First-principles data

At the G0W0@ωB97X-D3(BJ)//ωB97X-D3(BJ) level, gaseous BCl3(NHMe2) (name: trichloro(dimethylamine)boron) shows a negative of the energy of occupied level 7 relative to vacuum, counted from the highest, degenerate levels grouped of 14.7 eV, a negative of the energy of occupied level 8 relative to vacuum, counted from the highest, degenerate levels grouped of 15.2 eV, a negative of the energy of occupied level 9 relative to vacuum, counted from the highest, degenerate levels grouped of 15.5 eV, a negative of the energy of occupied level 10 relative to vacuum, counted from the highest, degenerate levels grouped of 16.1 eV, a negative of the energy of occupied level 11 relative to vacuum, counted from the highest, degenerate levels grouped of 17.0 eV and a negative of the energy of occupied level 12 relative to vacuum, counted from the highest, degenerate levels grouped of 18.2 eV. According to G0W0@ωB97X-D3(BJ)//ωB97X-D3(BJ), gaseous ReO3(OMe) (name: methoxotrioxorhenium) (remark: not checked against measurements) has a negative of the energy of occupied level 7 relative to vacuum, counted from the highest, degenerate levels grouped of 15.8 eV, a negative of the energy of occupied level 8 relative to vacuum, counted from the highest, degenerate levels grouped of 17.1 eV, a negative of the energy of occupied level 9 relative to vacuum, counted from the highest, degenerate levels grouped of 17.8 eV, a negative of the energy of occupied level 10 relative to vacuum, counted from the highest, degenerate levels grouped of 23.7 eV, a negative of the energy of occupied level 11 relative to vacuum, counted from the highest, degenerate levels grouped of 29.4 eV and a negative of the energy of occupied level 12 relative to vacuum, counted from the highest, degenerate levels grouped of 32.2 eV.